Simulation summary

Formula, Space group, System, Method, Result
InGaZnO4, "P2/m, #10", "complex of substitutional Sn on the In site and the In vacancy, Ga and Zn ordered in rows, charge -1, spin 1/2, on the In site with 6 O at a mean 2.19 Å and the In site with 6 O at a mean 2.19 Å, about C1 symmetry, nucleus: Ga with 5 O at 1.87 to 2.16 Å, 4.8 Å from the atom with the most spin", HSE06, nuclear quadrupole coupling constant (NQCC) of gallium-69 8.41 MHz; quadrupolar asymmetry parameter ηQ 0.68; site spin magnetisation (Voronoi-cell integration) 0.000 electrons
wurtzite GaN, -, "complex of substitutional B on the Ga site and a native N interstitial, charge +2, spin 1/2, about Cs symmetry, nucleus: Ga with 4 N at 1.91 to 2.00 Å, 2.78 Å from the atom with the most spin, mean of 4 alike", HSE06, nuclear quadrupole coupling constant (NQCC) of gallium-69 31.6 MHz; quadrupolar asymmetry parameter ηQ 0.24; site spin magnetisation (Voronoi-cell integration) 0.022 electrons; PAW-sphere s spin population of the atom 0.005 electrons; Np↑ − Np↓ in the atom's PAW sphere 0.017 electrons; d-orbital spin population in the atom's PAW sphere 0.004 electrons
β-Ga2O3, "C2/m, #12", "substitutional W on the Ga site, charge +2, spin 1/2, on the Ga site with 6 O at a mean 2.00 Å, about Cs symmetry, nucleus: Ga with 4 O at 1.82 to 1.91 Å, 3.51 Å from the atom with the most spin, mean of 2 alike", DD-PBE0 on HSE06 geometries, nuclear quadrupole coupling constant (NQCC) of gallium-69 25.7 MHz; site spin magnetisation (Voronoi-cell integration) 0.001 electrons